Calculations on La2FeIr4Sn3 in P-4m2, no. 115 with PBEsol+DMFT yield a largest local d moment surviving at long times in the paramagnet of 2.494 μB and a largest instantaneous d-electron local moment of 2.734 μB.
With r2SCAN, we obtain for GeSiC in Ima2, no. 46 (P = 3 GPa) a volume of 13.3 Å3/atom.
Calculations on BaAg2TlSe4 in I-42m, no. 121 with HSE06 (remark: without LO-TO splitting) yield a highest optical phonon frequency at Γ of 182 cm⁻¹.
With PBEsol+D3, we obtain for KAlTe2 in P42/m (remark: doubtful: it includes the strain energy of another functional's geometry) a formation enthalpy of -0.65 eV/atom.